Compound & Symmetry & Case & Theory & Result \\
\hline
L10 PdZn & - & -0.8% uniaxial strain along [001] & PBE+SOC & density of states within about 0.2 eV of the Fermi level 0.212 states/eV per atom; mean Fermi velocity 11.31 10⁵ m/s \\
ordered Zn$_{1.5}$Cd$_{0.5}$SnO$_4$ & Pm, no. 6 & - & DFT (PBEsol) & shortest distance from Cd to its first shell of neighbours 2.087 Å; longest distance from Cd to its first shell of neighbours 2.302 Å \\